DFT results

We ran PBE+D3(BJ) on v$_{\mathrm{Ga}}^{0}$ (site 1 of 4) in AlGa$_{2}$N$_{3}$ (Cm) (24-site supercell) and found that its net spin moment of the cell is 3 μB and its largest spin moment on one atom is 0.620 μB.
When a neutral vacancy on the Na sublattice in NaBiF₂Br₂ (P4mm, No. 99) (+2% biaxial strain in the (001) plane, 24-atom supercell) is calculated with LDA (remark: doubtful), the net spin moment of the cell is 0.000 μB and the largest spin moment on one atom is 0.000 μB.
We ran PBE on Ni$_{\mathrm{Fe}}$ in calcite-type FeBO$_{3}$ (R$\bar{3}$c) (1 of 8 replaced) and found that its net spin moment of the cell is 2 μB and its largest spin moment on one atom is 3.732 μB.
When Sb substituting for Te (site 2 of 4) in PbSn4SeTe4 (Fmm2) (1 in 12) is calculated with LDA (remark: doubtful), the net spin moment of the cell is 0.000 μB and the largest spin moment on one atom is 0.000 μB.
When v$_{\mathrm{N}}^{0}$ (next to 1 In, 3 Sc and 2 Y) in InSc$_{2}$YN$_{4}$ (I$\bar{4}$m2) (32-site supercell) is calculated with PBEsol (remark: doubtful), the net spin moment of the cell is 0.001 μB and the largest spin moment on one atom is 0.000 μB.
We ran r2SCAN on F substituting for O in CaSeO4 (I41/a) (1 in 16) and found that its net spin moment of the cell is 1 μB and its largest spin moment on one atom is 0.171 μB.
When v$_{\mathrm{Se}}^{0}$ (next to 3 Ti) in SnTiS$_{2}$Se$_{2}$ (P3m1) (24-site supercell) is calculated with r2SCAN, the net spin moment of the cell is 2 μB and the largest spin moment on one atom is 0.615 μB.
We ran PBE on Ca$_{\mathrm{Pt}}^{0}$ in PtCaO$_{3}$ (Cmcm) (30-site supercell) (remark: doubtful) and found that its net spin moment of the cell is 1.999 μB.
We ran rev-vdW-DF2 on Mo$_{\mathrm{Se}}^{0}$ (site 2 of 4) in Mo$_{3}$WS$_{4}$Se$_{4}$ (Pm) (24-site supercell) and found that its net spin moment of the cell is 2.001 μB and its largest spin moment on one atom is 1.553 μB.
We ran optB88-vdW on v$_{\mathrm{Si}}^{0}$ in β-Si$_{3}$N$_{4}$ (P6$_{3}$/m) (28-site supercell) (remark: doubtful: the moment doesn't fit the electron count, so bands are partly filled on this k-mesh) and found that its net spin moment of the cell is 2.427 μB and its largest spin moment on one atom is 0.648 μB.
We ran r2SCAN on Mg$_{\mathrm{Al}}$ in AlGa$_{2}$P$_{2}$As (P3m1) (1 of 4 replaced) (remark: doubtful: the moment doesn't fit the electron count, so bands are partly filled on this k-mesh) and found that its net spin moment of the cell is 0.552 μB and its largest spin moment on one atom is 0.083 μB.
When a neutral Si-on-Cr antisite in LiCrSi2O6 (C2/c) (40-atom cell) is calculated with PBE, the net spin moment of the cell is 10 μB and the largest spin moment on one atom is 2.800 μB.
We ran r2SCAN+D4 on v$_{\mathrm{In}}^{0}$ (site 2 of 3) in ordered In$_{0.75}$Ga$_{0.25}$P (P1) (32-site supercell) (remark: doubtful: the moment doesn't fit the electron count, so bands are partly filled on this k-mesh) and found that its net spin moment of the cell is 1.318 μB and its largest spin moment on one atom is 0.227 μB.
When v$_{\mathrm{Ta}}^{0}$ in fergusonite TaLuO$_{4}$ (C2/c) (24-site supercell) is calculated with PBEsol, the net spin moment of the cell is 5 μB and the largest spin moment on one atom is 1.070 μB.
We ran r2SCAN on v$_{\mathrm{P}}^{0}$ (site 3 of 3) in NaGe$_{3}$P$_{3}$ (Pmc2$_{1}$) (28-site supercell) and found that its net spin moment of the cell is 1 μB.
When F$_{\mathrm{O}}$ in ScSbO$_{4}$ (I$\bar{4}$) (dopant: F, 6.25%) is calculated with revPBE, the net spin moment of the cell is 1 μB and the largest spin moment on one atom is 0.308 μB.